Q: What does r2SCAN on a learned potential's geometries give for an extra H atom in amorphous W36Si14N50 (mean over cells) (remark: a learned potential made the glass; too high, as those sites weren't relaxed in DFT)?
A: The median site-energy offset above the most stable site, excluding it is 1.45 eV.

Task: estimate the r2SCAN on a learned potential's geometries result for a single C atom inserted into amorphous TiN (average over structural realizations) (remark: a learned potential made the glass; too high, as those sites weren't relaxed in DFT).
Answer: median site-energy offset above the most stable site, excluding it 3.28 eV